DFT results

PZT 50/50 (I4mm, No. 107) by HSE06 with spin-orbit coupling => HSE06 spin-splitting energy ΔE at the CBM 22 meV, HSE06 k-linear spin-splitting coefficient at the CBM 0.46 eV Å, proportion of Rashba-type spin texture at the CB edge calculated with HSE06 100 %, fraction of the CBM spin texture along a single axis (HSE06) 50 %, overall weight of one spin axis in the CB-edge spin texture with the HSE06 hybrid functional 50 %, valence-band-edge valley splitting calculated with HSE06 0.000 meV
HgTe (P3221) by HSE06 with spin-orbit coupling => HSE06 spin-splitting energy ΔE at the CBM 0.000 meV, HSE06 k-linear spin-splitting coefficient at the CBM 0.27 eV Å, proportion of Rashba-type spin texture at the CB edge calculated with HSE06 0.00 %, fraction of the CBM spin texture along a single axis (HSE06) 90 %, overall weight of one spin axis in the CB-edge spin texture with the HSE06 hybrid functional 89 %, valence-band-edge valley splitting calculated with HSE06 0.000 meV
Ag₂HgGeTeSe₃ (Cm, No. 8) by HSE06 with spin-orbit coupling => HSE06 spin-splitting energy ΔE at the CBM 20 meV, HSE06 k-linear spin-splitting coefficient at the CBM 1.26 eV Å, proportion of Rashba-type spin texture at the CB edge calculated with HSE06 70 %, fraction of the CBM spin texture along a single axis (HSE06) 93 %, overall weight of one spin axis in the CB-edge spin texture with the HSE06 hybrid functional 93 %, valence-band-edge valley splitting calculated with HSE06 0.000 meV